First-principles data

Formula & Space group & Functional & Remark & Magnetization M [μ_B/atom] \\
\hline
LaAlF6 & R-3, No. 148 & r2SCAN+rVV10 & - & 0.00 \\
K2Li6Pd & R-3m, No. 166 & r2SCAN+rVV10 & - & 0.00 \\
LaCuBi2 & P4/nmm, No. 129 & DFT (PBEsol) & - & 0.00 \\
pabstite (BaSnSi3O9) & - & r2SCAN meta-GGA & - & 0.00 \\
RbSiHS & P2_1/m, No. 11 & r2SCAN meta-GGA & - & 0.00 \\
PrGaSi & I4_1md, No. 109 & r2SCAN meta-GGA & 4f moments left out & 0.00 \\
K4Li2BiSb & Amm2, No. 38 & HSE06+D3 & - & 0.00 \\
CrOF & P2_1/m, No. 11 & r2SCAN+U+rVV10 & - & 1.00 \\
BaAu2O4 & Cmmm, No. 65 & r2SCAN+rVV10 & - & 0.00 \\
Ra3AcRhO6 & R-3c, No. 167 & r2SCAN meta-GGA & - & 0.00 \\
rhombohedral BiAlO3 & R3c & r2SCAN meta-GGA & - & 0.00 \\
FeMoO4Cl & P4/nmm, No. 129 & r2SCAN+U+rVV10 & - & 0.00 \\
MgScAlO4 & P2/m & r2SCAN+rVV10 & - & 0.00 \\
Cs3BrCl2 & P4/mmm, No. 123 & r2SCAN+rVV10 & - & 0.00 \\
CsHoAl4C4 & P-3m1, No. 164 & r2SCAN meta-GGA & 4f moments left out & 0.00 \\
CsAg3S2 & C2/m, No. 12 & r2SCAN meta-GGA & - & 0.00 \\
Cs2BeO2 & P21/c & r2SCAN+rVV10 & - & 0.00 \\
ZnPdF6 & R-3, No. 148 & r2SCAN+rVV10 & - & 0.00 \\
CdAl2Te4 & I-42m & HSE06+D3 & - & 0.00 \\
Ta3O4F7 & C2/m, No. 12 & r2SCAN+rVV10 & - & 0.00 \\
orthorhombic LaBO3 & - & r2SCAN+rVV10 & - & 0.00 \\
Co2Ni4Ge3 & P6_3/mcm, No. 193 & r2SCAN meta-GGA & - & 0.00 \\
Ba2RhTaO6 & Fm-3m, No. 225 & r2SCAN meta-GGA & - & 0.00 \\
HfAuGa & P-6m2, No. 187 & r2SCAN meta-GGA & - & 0.00 \\